PBEsol on r²SCAN geometries gives interstitial Ru in NbSi2 (space group P6222) (remark: not checked against measurements) an E_sol(Ru) vs. bulk Ru of 2.64 eV. RPBE-D3//r²SCAN+rVV10 predicts that SiMe3(NMe2) adsorbed on α-quartz SiO2(0001) with 9.7 F per nm² (coverage 0.70 per nm², intact) (remark: not checked against measurements) has an adsorption energy E_ads (negative = exothermic) of -0.10 eV. LAK on r²SCAN geometries predicts that a Zn atom (neighbours O at 1.92, 1.93, 2.05 and 2.12 Å; nearest metal Ga at 2.78 Å; 3.74 Å from the defect) at an O vacancy (charge +2; the missing O was bonded to 2 Ga and 2 Zn; nearest metals Ga at 1.9 Å, Zn at 2.4 Å, Ga at 2.4 Å, Zn at 2.5 Å and Zn at 3.6 Å) in amorphous In-Ga-Zn-O (In:Ga:Zn = 2:1:3) (remark: such values missed their lab check; a learned potential made the glass; includes a lasting rearrangement of the glass) has an electric quadrupole interaction constant C_Q(⁶⁷Zn) of 27.2 MHz and an EFG asymmetry parameter η of 0.42. ωB97X-D3(BJ) gives the product complex of the gas-phase ligand exchange WO(CH3)Cl3 + Al(CH3)3 → WO(CH3)2Cl2 + Al(CH3)2Cl (singlet) a length of the W–Cl bond that is cleaved in the reaction of 2.66 Å, a MBO of the W–Cl bond that breaks in the reaction of 0.46, a length of the Al–C bond that is cleaved in the reaction of 3.65 Å, a MBO of the Al–C bond that breaks in the reaction of 0.00, a W–C separation for the bond created by the reaction of 2.13 Å and a Mayer bond order of the W–C bond formed in the reaction of 1.10. G0W0@ωB97X-D3(BJ)//ωB97X-D3(BJ) predicts that gaseous WCl5(NEt2) (name: pentachloro(diethylamido)tungsten) (remark: not checked against measurements) has a binding energy of occupied level 7, counted from the highest, with levels of like energy grouped of 12.7 eV, a binding energy of occupied level 8, counted from the highest, with levels of like energy grouped of 13.1 eV, a binding energy of occupied level 9, counted from the highest, with levels of like energy grouped of 13.3 eV, a binding energy of occupied level 10, counted from the highest, with levels of like energy grouped of 13.6 eV, a binding energy of occupied level 11, counted from the highest, with levels of like energy grouped of 13.7 eV and a binding energy of occupied level 12, counted from the highest, with levels of like energy grouped of 13.9 eV. ωB97M-V/C-PCM//B3LYP-D4 predicts that the aqueous cleavage of the Si-O bond of SiH(CH3)2-OSiH3 (a cluster model of a silylated oxide or low-k film) by F⁻ (1 M etchant, 3 more waters treated explicitly, associative channel) (remark: this method missed its lab check) has a Gibbs free energy of the reactant complex relative to the separated reactants at 25 °C of 46.4 kJ/mol, a Gibbs energy of activation Δ‡G for TS1 measured from the isolated reactants (formation of the Si-F bond, 25 °C) of 60.5 kJ/mol, a ΔG(separated reactants → intermediate adduct) at 25 °C of 50.8 kJ/mol, a relative free energy of TS2 at 25 °C (Si-O cleavage, separated reactants taken as zero) of 68.9 kJ/mol and a Gibbs free energy of the product complex relative to the separated reactants at 25 °C of 63.3 kJ/mol. ωB97M-V/SMD//B3LYP-D4 gives the aqueous cleavage of the Si-O bond of Si(OH)2-O in the ring Si(OH)2O(SiH2O)3 (a cluster model of SiO2) by H3PO4 with H3O⁺ (3 further explicit waters, etchant at 1 mol/L, its parts already together, associative path) (remark: this method missed its lab check; in ωB97M-V/SMD it lies below a neighboring minimum, so is no barrier from that side) a free energy of the hydrogen-transfer transition state TS2 with respect to the isolated reactants at 25 °C of 61.7 kJ/mol. r²SCAN on r²SCAN+rVV10 geometries predicts that a C atom (in C12H33N4Zr; bonded to 3 H and C; C-C 1.52 Å; one of 3 alike) of reacted Zr(NEtMe)4 (turned into C12H33N4Zr (with H from the slab, on O)) on a-Al2O3 with OH coverage of 7.2 nm⁻² (adsorption density 0.45 nm⁻²) (remark: one small patch, and a learned potential made the glass; the surface is metastable, as it has a lower form; other products may be lower) has a ground-state Bader charge of C of 0.10 e, a net Bader charge of the core-ionized carbon atom, core-hole charge included of -1.07 e, a number of electrons gained by the adsorbate on core-hole formation from Bader analysis, which overestimates the charge transfer of 0.04 and an initial-state C 1s CLS range over like atoms (max − min) of 0.15 eV. RPBE//r²SCAN+rVV10 gives initially bare tetragonal SrTiO3(001), TiO2-ended, after replacing 9.9 O per nm² by 2 F each (1.21 nm² cell) (remark: a rebuilt layer, which a real surface needn't reach; the slab may be too thin) a ΔV_vac relative to the unmodified surface, referenced to the bulk-like potential in the slab interior of 0.77 eV. LAK with a full core hole on r²SCAN geometries predicts that an O atom (neighbours Ga at 1.83 Å (which has 4 O), Ga at 1.85 Å (4 O), Zn at 1.94 Å (4 O)) in low-density non-crystalline InGaZnO4 (mass density 5.24 g/cm³) (no defects, quench #6, broadening = 1 eV, energy calibrated to expt. ZnO peak) (remark: such values missed their lab check; a learned potential made the glass) has a leading-edge position of the O K-edge XAS at σ_abs = 0.25 Mb of 532.64 eV, an O K-edge XAS intensity-weighted average energy (IWAE, 528–548 eV) of 538.62 eV and a photon energy hν of the single maximum in the O K-edge photoabsorption cross-section of 536.5 eV. r²SCAN predicts that an In atom (bonded to 5 O at 2.05 to 2.33 Å) in amorphous In-Ga-Zn oxide (In:Ga:Zn = 1:2:1) (defect-free, quenched sample 6) (remark: such values missed their lab check, which had only other elements; a learned potential made the glass) has a nuclear quadrupole interaction constant C_Q(¹¹⁵In) of -162 MHz and an EFG asymmetry parameter η of 0.80. LAK on r²SCAN geometries gives ZnSe (F-43m) with Li on 6.25% of the Zn sites (1.4×10²¹ cm⁻³) (periodic array of neutral dopants, at the undoped r2SCAN lattice, no spin-orbit coupling) (remark: not checked against measurements) an EV − EF of 0.204 eV and an E_CBM − EF of 2.655 eV. r²SCAN predicts that a Zn atom (bonded to 4 O; 3.49 Å from the defect) at an O vacancy (charge +2; the missing O was bonded to 2 In and 1 Zn; nearest metals In at 2.4 Å, Zn at 2.6 Å, In at 2.8 Å, In at 3.0 Å and In at 3.1 Å) in a-In-Zn-O (cation ratio In:Zn = 2:1) (remark: not checked against measurements; a learned potential made the glass; without the cell's charged background, about 0.2 eV higher per unit of positive charge; with the core hole its sign may differ) has an initial-state Zn 1s binding energy relative to the average for zinc in the defect-free film of 0.03 eV and an initial-state contribution to the Zn 1s binding energy shift, referenced to the same atom with no defect present of 0.05 eV. DD-r²SCAN predicts that a complex of a C interstitial and Mg substituting for Si (C_i–Mg_Si) in 4H-SiC (space group P63mc, hexagonal) (ground-state configuration in each charge state) (remark: not checked against measurements) has an acceptor ionization energy (-/0) of 1.95 eV, a rate of change with pressure of ET − EV for the (0/-1) level of 3 meV/GPa and a shift per unit pressure of the (0/-1) trap depth measured from the conduction band edge, EC − ET of 0 meV/GPa. RPBE//r²SCAN+rVV10 gives the reaction Mn(PF3)* + PF3(g) → Mn(PF3)2* at a top Mn atom (originally bonded to 5 Cl) on MnCl2(10-14) slab (1.58 nm² supercell) (remark: not checked against measurements; a state may be metastable) an energy of reaction for ligand uptake of 0.85 eV. HSE06 on r²SCAN geometries gives β-Ga2O3 (C2/m) with Se on 4.17% of the Ga sites (1.6×10²¹ cm⁻³) (periodic array of neutral dopants, site beside 4 O, at the undoped r2SCAN lattice, site symmetry m, no spin-orbit coupling) (remark: not checked against measurements; another form is close in energy, and other methods may prefer it) a change in energy with doping of the lowest level split from the top of the valence band, for majority spin of -0.072 eV, a spectral weight, lowest split VBM level (majority spin) of 13 %, a majority-spin VB edge shift (doped − undoped), second-lowest split level of 0.030 eV and a spectral weight of the second-lowest majority-spin level derived from the valence-band edge of 70 %.